Calculated properties

Within r2SCAN+rVV10, bis(N,N'-diisopropylacetamidinato)magnesium adsorbed on α-cristobalite SiO2(101) with 4.9 single silanols per nm² (molecular adsorption, coverage 0.61 nm⁻²) (remark: this method missed its lab check; at best metastable, as a reacted form is lower in r2SCAN+rVV10) is found to have an adsorbate binding energy Eb (more negative = stronger binding) of -1.56 eV. F occupying the oxygen site in a-InGaZnO4 (oxygen position formerly bound to zinc (1.91 Å) and indium (2.09, 2.18, 2.27 Å), electron chemical potential at the CBM, atomic references ½F2 and ½O2) was studied in r²SCAN (remark: a learned potential made the glass; not checked against measurements; one site in one model; in a larger cell the conduction band may take its electrons), where its energy of formation for charge state -1 equals 0.64 eV. A full inhibitor layer of ethanethiol (bound by EtSH + OH* → C2H5S* + H2O) on amorphous HfO2 with 6.7 OH per nm² (1.19 nm² cell, 3.3 molecules per nm²) was studied in HSE06-D3(BJ)//r2SCAN+rVV10 (remark: r2SCAN+rVV10 missed its lab check on layers' densities and losses; one patch of a glass that a learned potential made), where its mean reaction energy, ΔE_rxn, per molecule equals -0.19 eV and its reaction energy of putting back the most weakly held molecule equals -0.06 eV. bond scission in adsorbed C2H6 to give 2 CH3* on Ru(10-15) was studied in RPBE//rev-vdW-DF2 (remark: not checked against measurements), where its reaction energy E_rxn, non-interacting separate adsorbates equals -0.43 eV.